DFT (LDA) gives a tin atom occupying an aluminum lattice site in MnAl2Si in P6_3/mmc, hexagonal (substituted fraction x = 1/16) a density of states within about 0.4 eV of the Fermi level of 0.414 states/eV per atom.
DFT (r2SCAN) predicts that BaNi2Sn2O7 in I4/mmm, tetragonal (remark: not the ground state) has a density of states within about 0.4 eV of the Fermi level of 0.002 states/eV per atom and a largest spin moment on one atom of 1.685 μB.
hybrid DFT (HSE06) gives a neutral gallium vacancy defect in BaAu2AgGa in I-4m2, tetragonal (simulation box of 25 atoms) a density of states within about 0.4 eV of the Fermi level of 0.371 states/eV per atom.
DFT (r2SCAN) predicts that a neutral Cr vacancy (next to 2 Co, 4 Cr and 6 Hf) in HfCrCo in Amm2 (36-atom cell) has a density of states within about 0.4 eV of the Fermi level of 1.054 states/eV per atom.
HSEsol gives Zr3TaSe7Te in Cm, monoclinic a density of states within about 0.4 eV of the Fermi level of 0.257 states/eV per atom.
DFT (r2SCAN) gives a hafnium atom occupying a niobium lattice site (15-fold site) in Nb5AlSn2 in C2/c, monoclinic (substituted fraction x = 1/20) (remark: doubtful: the cells may differ in a second way, such as a distortion that only some of them made, so their differences needn't come from the stated change) a density of states within about 0.4 eV of the Fermi level of 0.585 states/eV per atom.
DFT-PBEsol gives IrPd5 in P-6m2, hexagonal a density of states within about 0.4 eV of the Fermi level of 1.723 states/eV per atom.
DFT (r2SCAN) predicts that a zirconium atom occupying a tungsten lattice site in alpha-WC (substituted fraction x = 1/18) has a density of states within about 0.4 eV of the Fermi level of 0.241 states/eV per atom.